Simulation summary

- C2Ca2Mn2N (001) surface [C2/m]: BEEF-vdW, on RPBE's structures H adsorption energy (BEEF-vdW) -0.59 eV, N adsorption energy (BEEF-vdW) -0.83 eV, ΔE_H* − ΔE_N* from BEEF-vdW 0.24 eV
- Ga2Hf6Ni (11-20) surface [P-62m]: BEEF-vdW, on RPBE's structures H adsorption energy (BEEF-vdW) -1.08 eV, Cl adsorption energy (BEEF-vdW) -3.00 eV, ΔE_H* − ΔE_Cl* from BEEF-vdW 1.92 eV
- B3HfTa (131) surface [Cmcm]: BEEF-vdW, on RPBE's structures H adsorption energy (BEEF-vdW) -0.80 eV
- Fe5Ni7 (113) surface [P4/mmm], slab: large: BEEF-vdW, on RPBE's structures H adsorption energy (BEEF-vdW) -0.41 eV, S adsorption energy (BEEF-vdW) -1.98 eV, ΔE_H* − ΔE_S* from BEEF-vdW 1.57 eV